Calculations on YP12I3 in P-1 with r2SCAN+rVV10 yield a density of 3.53 g/cm³, an energy above competing phases of 33 meV/atom and a cohesive energy of 3.58 eV/atom.
With r2SCAN, we obtain for LaNi3B2 in P6/mmm a density of 7.94 g/cm³, a cohesive energy of 5.36 eV/atom and a states at Fermi level of 0.794 per eV per atom.
Calculations on K4Sn5 in I4mm with r2SCAN yield a density of 3.28 g/cm³, an energy above competing phases of 138 meV/atom and a cohesive energy of 2.39 eV/atom.
With r2SCAN, we obtain for Pr2MgAg3Au4 in R-3m a density of 10.91 g/cm³ and a states at Fermi level of 0.448 per eV per atom.
With r2SCAN, we obtain for BiNbO4 in Cmcm a density of 7.54 g/cm³ and a cohesive energy of 5.61 eV/atom. When BiNbO4 (phase not stated) is measured, the density is 7.297 g/cm³ (from XRD lattice parameters).
With r2SCAN, we obtain for NbON in C2/m a density of 5.03 g/cm³, an energy above competing phases of 58 meV/atom and a cohesive energy of 6.62 eV/atom.
Calculations on YInP2 in P3m1 with r2SCAN+rVV10 yield a density of 4.47 g/cm³, an energy above competing phases of 234 meV/atom and a cohesive energy of 4.41 eV/atom.
Calculations on BaCuH3 in Pm-3m with r2SCAN yield a density of 5.66 g/cm³, a cohesive energy of 2.94 eV/atom and a states at Fermi level of 0.06 per eV per atom.